{"compound": "orthorhombic V3SiC", "space_group": "Cmcm", "method": "DFT-r2SCAN", "thermal expansion coefficient along the a axis at 300 K [10⁻⁶/K]": -0.2, "axial thermal expansivity (1/b)(db/dT) at 300 K [10⁻⁶/K]": 15.6, "coefficient of thermal expansion (CTE) in the c direction at 300 K [10⁻⁶/K]": 5.8}